First-principles data

When SiO2 (P3121) (α-quartz structure, in biaxial tension in (0001), equal strains in the plane, free along its normal) is calculated with DFT-PBEsol (remark: not checked against measurements; in r2SCAN an instability sets in before the peak; the crystal gives way abruptly), the theoretical biaxial strength at the first true-stress peak is 52.3 GPa and the nominal equibiaxial strain at the stress maximum is 39 %.
We ran DFT-PBEsol on Al (Fm-3m) (stretched equally in all directions within (110), thickness unconstrained) (remark: not checked against measurements; in r2SCAN an instability sets in before the peak) and found that its theoretical biaxial strength at the first true-stress peak is 12.1 GPa and its nominal equibiaxial strain at the stress maximum is 22 %.
We ran DFT-r2SCAN on TaN (P-6m2) (WC structure, (11-20) biaxial tension, equal in-plane strains, zero out-of-plane normal stress) (remark: not checked against measurements) and found that its theoretical biaxial strength at the first true-stress peak is 53.6 GPa, its nominal equibiaxial strain at the stress maximum is 12 % and its ideal strength normalized by the biaxial modulus is 0.065.
We ran RPBE on Ge (Fd-3m) (stretched equally in all directions within (100), thickness unconstrained) (remark: not checked against measurements) and found that its theoretical biaxial strength at the first true-stress peak is 8.32 GPa and its nominal equibiaxial strain at the stress maximum is 17 %.
When AlN (P63mc) (WZ, isotropic in-plane tensile strain in (0001), out-of-plane σzz = 0) is calculated with RPBE (remark: not checked against measurements), the theoretical biaxial strength at the first true-stress peak is 23.3 GPa and the nominal equibiaxial strain at the stress maximum is 8 %.
We ran HSE06 on r2SCAN geometries on Al2O3 (R-3c) (corundum-type structure, in biaxial tension in (11-20), equal strains in the plane, free along its normal) (remark: not checked against measurements; in r2SCAN an instability sets in before the peak) and found that its ideal strength under biaxial loading estimated at the strain where the r2SCAN stress–strain curve peaks is 33.0 GPa.
We ran DFT-r2SCAN on Ir (Fm-3m) (in biaxial tension in (110), equal strains in the plane, free along its normal) (remark: not checked against measurements; in r2SCAN an instability sets in before the peak) and found that its theoretical biaxial strength at the first true-stress peak is 51.0 GPa, its nominal equibiaxial strain at the stress maximum is 14 % and its ideal strength normalized by the biaxial modulus is 0.063.
When SiC (P63mc) (4H, biaxial tension, εxx = εyy, σzz = 0, z ⊥ (11-20)) is calculated with RPBE (remark: not checked against measurements), the theoretical biaxial strength at the first true-stress peak is 41.0 GPa and the nominal equibiaxial strain at the stress maximum is 16 %.
When MoSi2 (I4/mmm) (C11b structure, in biaxial tension in (100), equal strains in the plane, free along its normal) is calculated with DFT-PBEsol (remark: not checked against measurements; in r2SCAN an instability sets in before the peak), the theoretical biaxial strength at the first true-stress peak is 30.6 GPa and the nominal equibiaxial strain at the stress maximum is 12 %.
We ran DFT-r2SCAN on Ru (P63/mmc) (stretched equally in all directions within (0001), thickness unconstrained) (remark: not checked against measurements) and found that its theoretical biaxial strength at the first true-stress peak is 36.2 GPa, its nominal equibiaxial strain at the stress maximum is 12 % and its ideal strength normalized by the biaxial modulus is 0.052.
When GaAs (F-43m) (stretched equally in all directions within (100), thickness unconstrained) is calculated with DFT-PBEsol (remark: not checked against measurements), the theoretical biaxial strength at the first true-stress peak is 9.26 GPa and the nominal equibiaxial strain at the stress maximum is 16 %.
We ran DFT-PBEsol on Rh (Fm-3m) (in biaxial tension in (111), equal strains in the plane, free along its normal) (remark: not checked against measurements; in r2SCAN an instability sets in before the peak) and found that its theoretical biaxial strength at the first true-stress peak is 36.3 GPa and its nominal equibiaxial strain at the stress maximum is 14 %.
When Si3N4 (P63/m) (β-Si3N4 structure, equibiaxial tensile strain in the (0001) plane, out-of-plane lattice relaxed) is calculated with HSE06 on r2SCAN geometries (remark: not checked against measurements), the ideal strength under biaxial loading estimated at the strain where the r2SCAN stress–strain curve peaks is 46.6 GPa.
When TiN (Fm-3m) (stretched equally in all directions within (100), thickness unconstrained) is calculated with DFT-r2SCAN (remark: not checked against measurements; in r2SCAN an instability sets in before the peak), the theoretical biaxial strength at the first true-stress peak is 40.4 GPa, the nominal equibiaxial strain at the stress maximum is 16 % and the ideal strength normalized by the biaxial modulus is 0.057.
We ran DFT-PBEsol on Si (Fd-3m) (stretched equally in all directions within (110), thickness unconstrained) (remark: not checked against measurements) and found that its theoretical biaxial strength at the first true-stress peak is 17.8 GPa and its nominal equibiaxial strain at the stress maximum is 18 %.
When Cu (Fm-3m) (stretched equally in all directions within (111), thickness unconstrained) is calculated with RPBE (remark: not checked against measurements; in r2SCAN an instability sets in before the peak), the theoretical biaxial strength at the first true-stress peak is 12.6 GPa and the nominal equibiaxial strain at the stress maximum is 14 %.
When Ga2O3 (C2/m) (β-Ga2O3 prototype, lattice parameters b < c < a, monoclinic angle β = 104°, equal biaxial tensile strains in (010), σ⊥ = 0) is calculated with RPBE (remark: not checked against measurements; the structure may change to another form before the highest stress; in r2SCAN an instability sets in before the peak), the theoretical biaxial strength at the first true-stress peak is 16.7 GPa and the nominal equibiaxial strain at the stress maximum is 14 %.
When CoSi2 (Fm-3m) (fluorite structure, equibiaxial tensile strain in the (110) plane, relaxed along the plane normal) is calculated with DFT-PBEsol (remark: not checked against measurements; in r2SCAN an instability sets in before the peak), the theoretical biaxial strength at the first true-stress peak is 18.5 GPa and the nominal equibiaxial strain at the stress maximum is 12 %.
When NiSi (Pnma) (MnP-type structure, axes b < a < c, in biaxial tension in (001), equal strains in the plane, free along its normal) is calculated with RPBE (remark: not checked against measurements; not well converged with the k-mesh, so an early peak may not be real), the theoretical biaxial strength at the first true-stress peak is 14.1 GPa and the nominal equibiaxial strain at the stress maximum is 12.7 %.
When RuAl (Pm-3m) (stretched equally in all directions within (100), thickness unconstrained) is calculated with DFT-r2SCAN (remark: not checked against measurements; run without spin, though a magnetic state lies lower at the highest stress; in r2SCAN an instability sets in before the peak), the theoretical biaxial strength at the first true-stress peak is 33.4 GPa, the nominal equibiaxial strain at the stress maximum is 16 % and the ideal strength normalized by the biaxial modulus is 0.094.
When W (Im-3m) (stretched equally in all directions within (110), thickness unconstrained) is calculated with DFT-r2SCAN (remark: not checked against measurements; in r2SCAN an instability sets in before the peak), the theoretical biaxial strength at the first true-stress peak is 30.2 GPa, the nominal equibiaxial strain at the stress maximum is 10 % and the ideal strength normalized by the biaxial modulus is 0.052.